| compound | space group | system | method | remark | result |
|---|---|---|---|---|---|
| CaPdPb | P6̄2m | at the r2SCAN equilibrium geometry | PBEsol + Boltzmann transport with a constant relaxation time | the same calculation in r2SCAN missed its lab check on Hall coefficients for a constant mean free path | ordinary low-field Hall coefficient R_H for B ∥ a at 295 K (negative for electrons) 3.98 ×10⁻¹⁰ m³/C; ordinary weak-field Hall coefficient at 295 K with the field along the c axis (negative for electron-like carriers) 9.40 ×10⁻¹⁰ m³/C; orientation-averaged normal Hall coefficient at 295 K (low field, negative for n-type conduction) 5.79 ×10⁻¹⁰ m³/C |
| LuCd₂ | P6/mmm | at the r2SCAN equilibrium geometry | PBEsol + Boltzmann transport with a constant relaxation time | the same calculation in r2SCAN missed its lab check on Hall coefficients for a constant mean free path; the lattice has imaginary phonons at 295 K in one or more functionals; the mean Hall coefficient's sign depends on the scattering that is assumed | ordinary low-field Hall coefficient R_H for B ∥ a at 295 K (negative for electrons) -1.03 ×10⁻¹⁰ m³/C; ordinary weak-field Hall coefficient at 295 K with the field along the c axis (negative for electron-like carriers) 2.70 ×10⁻¹⁰ m³/C; orientation-averaged normal Hall coefficient at 295 K (low field, negative for n-type conduction) 0.214 ×10⁻¹⁰ m³/C |
| AuGa2 | Fm-3m | r2SCAN structure | HSE06 + Boltzmann transport with a constant relaxation time | the same calculation in r2SCAN missed its lab check on Hall coefficients for a constant mean free path | low-field Hall coefficient R_0 at T = 295 K 1.06 ×10⁻¹⁰ m³/C |
| Lu₄C₇ | P2₁/c | r2SCAN-optimized geometry with lattice parameters a < c < b | r²SCAN + Boltzmann transport with a constant mean free path | this method missed its lab check; its Fermi surface is small, so slight doping could change this greatly; it has a gap, or nearly one, in some functional, so may be no metal; the mean Hall coefficient's sign depends on the scattering that is assumed; the bands' parts of the mean Hall coefficient nearly cancel, so unequal scattering could change even its sign; so anisotropic that a polycrystal's value can lie far from the mean | orientation-averaged normal Hall coefficient at 295 K (low field, negative for n-type conduction) 16.9 ×10⁻¹⁰ m³/C |
| alpha′-Ag₃In | Pm3̄m | - | r²SCAN + Boltzmann transport with electron-phonon scattering | this method missed its lab check on Hall coefficients for a constant mean free path | low-field Hall coefficient R_0 at T = 295 K -0.250 ×10⁻¹⁰ m³/C; Hall mobility limited by electron-phonon scattering at T = 295 K 4.4 cm² V⁻¹ s⁻¹ |
| Pb₂Bi₂Te₅ | P3̄m1 | at the r2SCAN equilibrium geometry | LAK + Boltzmann transport with a constant mean free path | the same calculation in r2SCAN missed its lab check; without dispersion, so weakly bound layers or chains may lie too far apart; its Fermi surface is small, so slight doping could change this greatly; it has a gap, or nearly one, in some functional, so may be no metal; so anisotropic that a polycrystal's value can lie far from the mean | ordinary low-field Hall coefficient R_H for B ∥ a at 295 K (negative for electrons) 433 ×10⁻¹⁰ m³/C; ordinary weak-field Hall coefficient at 295 K with the field along the c axis (negative for electron-like carriers) -46.9 ×10⁻¹⁰ m³/C; orientation-averaged normal Hall coefficient at 295 K (low field, negative for n-type conduction) 273 ×10⁻¹⁰ m³/C |
| Ni₂HfGa | Fm3̄m | - | RPBE + Boltzmann transport with electron-phonon scattering | the same calculation in r2SCAN missed its lab check on Hall coefficients for a constant mean free path | low-field Hall coefficient R_0 at T = 295 K -0.478 ×10⁻¹⁰ m³/C; Hall mobility limited by electron-phonon scattering at T = 295 K 0.79 cm² V⁻¹ s⁻¹ |
| TiAl3-type TaPd₃ | - | - | PBEsol + Boltzmann transport with electron-phonon scattering | the same calculation in r2SCAN missed its lab check on Hall coefficients for a constant mean free path | ordinary low-field Hall coefficient R_H for B ∥ a at 295 K (negative for electrons) 3.23 ×10⁻¹⁰ m³/C; ordinary weak-field Hall coefficient at 295 K with the field along the c axis (negative for electron-like carriers) 3.18 ×10⁻¹⁰ m³/C; orientation-averaged normal Hall coefficient at 295 K (low field, negative for n-type conduction) 3.21 ×10⁻¹⁰ m³/C; μ_Hall (295 K, e-ph scattering only, from direction-averaged quantities) 34 cm² V⁻¹ s⁻¹ |
| tetragonal LaPt₂Ge₂ | - | at the r2SCAN equilibrium geometry | LAK + Boltzmann transport with a constant mean free path | the same calculation in r2SCAN missed its lab check; so anisotropic that a polycrystal's value can lie far from the mean | ordinary low-field Hall coefficient R_H for B ∥ a at 295 K (negative for electrons) 1.30 ×10⁻¹⁰ m³/C; ordinary weak-field Hall coefficient at 295 K with the field along the c axis (negative for electron-like carriers) -0.482 ×10⁻¹⁰ m³/C; orientation-averaged normal Hall coefficient at 295 K (low field, negative for n-type conduction) 0.707 ×10⁻¹⁰ m³/C |
| Nb2B3 | Cmcm | r2SCAN structure, axes c < a < b | r²SCAN + Boltzmann transport with a constant relaxation time | this method missed its lab check on Hall coefficients for a constant mean free path | ordinary low-field Hall coefficient R_H for B ∥ a at 295 K (negative for electrons) -0.941 ×10⁻¹⁰ m³/C; initial slope dρ_H/dB of the ordinary Hall resistivity for B ∥ b at 295 K (negative if electron-like) -0.692 ×10⁻¹⁰ m³/C; ordinary weak-field Hall coefficient at 295 K with the field along the c axis (negative for electron-like carriers) -2.34 ×10⁻¹⁰ m³/C; orientation-averaged normal Hall coefficient at 295 K (low field, negative for n-type conduction) -1.32 ×10⁻¹⁰ m³/C |
| LuNiGa₂ | Cmcm | r2SCAN-optimized geometry with lattice parameters a < c < b | HSE06 + Boltzmann transport with a constant mean free path | the same calculation in r2SCAN missed its lab check | ordinary low-field Hall coefficient R_H for B ∥ a at 295 K (negative for electrons) 2.81 ×10⁻¹⁰ m³/C; initial slope dρ_H/dB of the ordinary Hall resistivity for B ∥ b at 295 K (negative if electron-like) 6.89 ×10⁻¹⁰ m³/C; ordinary weak-field Hall coefficient at 295 K with the field along the c axis (negative for electron-like carriers) 2.46 ×10⁻¹⁰ m³/C; orientation-averaged normal Hall coefficient at 295 K (low field, negative for n-type conduction) 4.05 ×10⁻¹⁰ m³/C |
| Hg | Im3̄m | at the r2SCAN equilibrium geometry | PBEsol + Boltzmann transport with a constant mean free path | the same calculation in r2SCAN missed its lab check; the lattice has imaginary phonons at 295 K in one or more functionals | low-field Hall coefficient R_0 at T = 295 K -6.54 ×10⁻¹⁰ m³/C |
| ScIrGe | Pnma | r²SCAN meta-GGA geometry, axes labelled c, a, b from longest to shortest | PBEsol + Boltzmann transport with a constant relaxation time | the same calculation in r2SCAN missed its lab check on Hall coefficients for a constant mean free path; the mean Hall coefficient's sign depends on the scattering that is assumed | ordinary low-field Hall coefficient R_H for B ∥ a at 295 K (negative for electrons) 15.3 ×10⁻¹⁰ m³/C; initial slope dρ_H/dB of the ordinary Hall resistivity for B ∥ b at 295 K (negative if electron-like) 6.00 ×10⁻¹⁰ m³/C; ordinary weak-field Hall coefficient at 295 K with the field along the c axis (negative for electron-like carriers) -6.98 ×10⁻¹⁰ m³/C; orientation-averaged normal Hall coefficient at 295 K (low field, negative for n-type conduction) 4.76 ×10⁻¹⁰ m³/C |
| LuPd₂Si | Pnma | r2SCAN-relaxed structure, c < b < a | HSE06 + Boltzmann transport with a constant mean free path | the same calculation in r2SCAN missed its lab check; so anisotropic that a polycrystal's value can lie far from the mean | ordinary low-field Hall coefficient R_H for B ∥ a at 295 K (negative for electrons) -2.62 ×10⁻¹⁰ m³/C; initial slope dρ_H/dB of the ordinary Hall resistivity for B ∥ b at 295 K (negative if electron-like) -3.99 ×10⁻¹⁰ m³/C; ordinary weak-field Hall coefficient at 295 K with the field along the c axis (negative for electron-like carriers) -8.51 ×10⁻¹⁰ m³/C; orientation-averaged normal Hall coefficient at 295 K (low field, negative for n-type conduction) -5.04 ×10⁻¹⁰ m³/C |
| IrPdB | Fdd2 | r2SCAN-relaxed structure, c < a < b | PBEsol + Boltzmann transport with a constant mean free path | the same calculation in r2SCAN missed its lab check | ordinary low-field Hall coefficient R_H for B ∥ a at 295 K (negative for electrons) -4.74 ×10⁻¹⁰ m³/C; initial slope dρ_H/dB of the ordinary Hall resistivity for B ∥ b at 295 K (negative if electron-like) -0.942 ×10⁻¹⁰ m³/C; ordinary weak-field Hall coefficient at 295 K with the field along the c axis (negative for electron-like carriers) 1.28 ×10⁻¹⁰ m³/C; orientation-averaged normal Hall coefficient at 295 K (low field, negative for n-type conduction) -1.47 ×10⁻¹⁰ m³/C |
| Ca₇Tl₃N₂ | Cmmm | r2SCAN-relaxed structure, c < a < b | LAK + Boltzmann transport with a constant mean free path | the same calculation in r2SCAN missed its lab check; a component's sign depends on the scattering that is assumed; may not be converged; so anisotropic that a polycrystal's value can lie far from the mean | ordinary low-field Hall coefficient R_H for B ∥ a at 295 K (negative for electrons) -0.425 ×10⁻¹⁰ m³/C; initial slope dρ_H/dB of the ordinary Hall resistivity for B ∥ b at 295 K (negative if electron-like) 0.390 ×10⁻¹⁰ m³/C; ordinary weak-field Hall coefficient at 295 K with the field along the c axis (negative for electron-like carriers) 13.6 ×10⁻¹⁰ m³/C; orientation-averaged normal Hall coefficient at 295 K (low field, negative for n-type conduction) 4.52 ×10⁻¹⁰ m³/C |
| Y₂AlGe₃ | Pnma | r²SCAN meta-GGA geometry, axes labelled c, a, b from longest to shortest | r²SCAN + Boltzmann transport with a constant relaxation time | this method missed its lab check on Hall coefficients for a constant mean free path; a component's sign depends on the scattering that is assumed; so anisotropic that a polycrystal's value can lie far from the mean | ordinary low-field Hall coefficient R_H for B ∥ a at 295 K (negative for electrons) -6.14 ×10⁻¹⁰ m³/C; initial slope dρ_H/dB of the ordinary Hall resistivity for B ∥ b at 295 K (negative if electron-like) 0.133 ×10⁻¹⁰ m³/C; ordinary weak-field Hall coefficient at 295 K with the field along the c axis (negative for electron-like carriers) 5.68 ×10⁻¹⁰ m³/C; orientation-averaged normal Hall coefficient at 295 K (low field, negative for n-type conduction) -0.108 ×10⁻¹⁰ m³/C |
| SrOs₂P₂ | I4/mmm | at the r2SCAN equilibrium geometry | PBEsol + Boltzmann transport with a constant relaxation time | the same calculation in r2SCAN missed its lab check on Hall coefficients for a constant mean free path | ordinary low-field Hall coefficient R_H for B ∥ a at 295 K (negative for electrons) 3.41 ×10⁻¹⁰ m³/C; ordinary weak-field Hall coefficient at 295 K with the field along the c axis (negative for electron-like carriers) -7.17 ×10⁻¹⁰ m³/C; orientation-averaged normal Hall coefficient at 295 K (low field, negative for n-type conduction) -0.116 ×10⁻¹⁰ m³/C |
| MgNi₆Ge₆ | P6/mmm | at the r2SCAN equilibrium geometry | r²SCAN + Boltzmann transport with a constant relaxation time | this method missed its lab check on Hall coefficients for a constant mean free path; so anisotropic that a polycrystal's value can lie far from the mean | ordinary low-field Hall coefficient R_H for B ∥ a at 295 K (negative for electrons) -2.42 ×10⁻¹⁰ m³/C; ordinary weak-field Hall coefficient at 295 K with the field along the c axis (negative for electron-like carriers) -4.43 ×10⁻¹⁰ m³/C; orientation-averaged normal Hall coefficient at 295 K (low field, negative for n-type conduction) -3.09 ×10⁻¹⁰ m³/C |
| LaCuGe2 | Cmcm | r2SCAN structure, axes c < a < b | r²SCAN+SOC + Boltzmann transport with a constant relaxation time | the same calculation in r2SCAN missed its lab check on Hall coefficients for a constant mean free path; the mean Hall coefficient's sign depends on the scattering that is assumed; so anisotropic that a polycrystal's value can lie far from the mean | ordinary low-field Hall coefficient R_H for B ∥ a at 295 K (negative for electrons) 0.948 ×10⁻¹⁰ m³/C; initial slope dρ_H/dB of the ordinary Hall resistivity for B ∥ b at 295 K (negative if electron-like) 1.92 ×10⁻¹⁰ m³/C; ordinary weak-field Hall coefficient at 295 K with the field along the c axis (negative for electron-like carriers) -0.507 ×10⁻¹⁰ m³/C; orientation-averaged normal Hall coefficient at 295 K (low field, negative for n-type conduction) 0.787 ×10⁻¹⁰ m³/C |
| Hg₂AsF₆ | C2/m | r2SCAN-optimized geometry with lattice parameters a < c < b | HSE06 + Boltzmann transport with a constant relaxation time | the same calculation in r2SCAN missed its lab check on Hall coefficients for a constant mean free path; without dispersion, so weakly bound layers or chains may lie too far apart; so anisotropic that a polycrystal's value can lie far from the mean; numerically unsure, as it hardly conducts in one direction | orientation-averaged normal Hall coefficient at 295 K (low field, negative for n-type conduction) 8.13 ×10⁻¹⁰ m³/C |
| SrPt3Al2 | P6/mmm | r2SCAN structure | LAK + Boltzmann transport with a constant relaxation time | the same calculation in r2SCAN missed its lab check on Hall coefficients for a constant mean free path; so anisotropic that a polycrystal's value can lie far from the mean | ordinary low-field Hall coefficient R_H for B ∥ a at 295 K (negative for electrons) 1.35 ×10⁻¹⁰ m³/C; ordinary weak-field Hall coefficient at 295 K with the field along the c axis (negative for electron-like carriers) -4.32 ×10⁻¹⁰ m³/C; orientation-averaged normal Hall coefficient at 295 K (low field, negative for n-type conduction) -0.543 ×10⁻¹⁰ m³/C |
| LaCu2 | P6/mmm | r2SCAN structure | LAK + Boltzmann transport with a constant mean free path | the same calculation in r2SCAN missed its lab check; the mean Hall coefficient's sign depends on the scattering that is assumed | ordinary low-field Hall coefficient R_H for B ∥ a at 295 K (negative for electrons) 0.268 ×10⁻¹⁰ m³/C; ordinary weak-field Hall coefficient at 295 K with the field along the c axis (negative for electron-like carriers) -0.041 ×10⁻¹⁰ m³/C; orientation-averaged normal Hall coefficient at 295 K (low field, negative for n-type conduction) 0.165 ×10⁻¹⁰ m³/C |
| A15 Zr₃Au | - | at the r2SCAN equilibrium geometry | LAK + Boltzmann transport with a constant relaxation time | the same calculation in r2SCAN missed its lab check on Hall coefficients for a constant mean free path; the mean Hall coefficient's sign depends on the scattering that is assumed | low-field Hall coefficient R_0 at T = 295 K -1.69 ×10⁻¹⁰ m³/C |